We ran HSE06 on the v_C–Si_C pair in cubic diamond (C) (charge +1, spin 1/2, about C2h symmetry, nucleus: C with 3 C at 1.52 to 1.54 Å and 1 Si at 1.98 Å, with the most spin, mean of 2 alike) and found that its ¹³C Fermi contact term a is 71.5 MHz, its ¹³C anisotropic hyperfine parameter b (A∥ = a + 2b) is 22.9 MHz, its Voronoi atomic spin population ρ is 0.196 electrons, its PAW-sphere s spin population of the atom is 0.014 electrons and its p-orbital spin population in the atom's PAW sphere is 0.123 electrons.